Within r²SCAN+rVV10, C$_4$H$_8$ErNO$_8$ (P2$_1$, #4) is found to have a nearest neighbours (N–H) of 1.02 Å, a nearest neighbours (H–C) of 1.10 Å, a nearest neighbours (C–O) of 1.25 Å and a nearest neighbours (Er–O) of 2.28 Å.
Within r²SCAN, Cu2 Ga1 Ho1 O7 Sr2 (Ima2, No. 46) is found to have a nearest neighbours (Ga–O) of 1.83 Å, a nearest neighbours (Cu–O) of 1.91 Å, a nearest neighbours (Ho–O) of 2.34 Å and a nearest neighbours (Sr–O) of 2.45 Å.
Within r²SCAN, BaZnGa (P-1, #2) is found to have a nearest neighbours (Zn–Ga) of 2.45 Å and a nearest neighbours (Ba–Zn) of 3.44 Å.
Y$_4$Ti$_3$GeO$_{14}$ (R-3m, #166) was studied in r²SCAN, where its nearest neighbours (Ge–O) equals 1.90 Å, its nearest neighbours (Ti–O) equals 1.96 Å and its nearest neighbours (Y–O) equals 2.18 Å.
Within r²SCAN, La2Pd3Al4Si (P-4m2) is found to have a nearest neighbours (Pd–Al) of 2.49 Å, a nearest neighbours (Al–Si) of 2.58 Å and a nearest neighbours (La–Al) of 3.30 Å.
Within r²SCAN, CaSnWO$_6$ (P-31c, #163) is found to have a nearest neighbours (W–O) of 1.93 Å, a nearest neighbours (Sn–O) of 2.06 Å and a nearest neighbours (Ca–O) of 2.41 Å.
SnIrO4 (Cmmm) was studied in r²SCAN, where its nearest neighbours (Ir–O) equals 1.99 Å and its nearest neighbours (Sn–O) equals 2.05 Å.
FrZr$_2$S$_4$ (P2/m, #10) was studied in r²SCAN+rVV10, where its nearest neighbours (Zr–S) equals 2.57 Å and its nearest neighbours (Fr–S) equals 3.48 Å.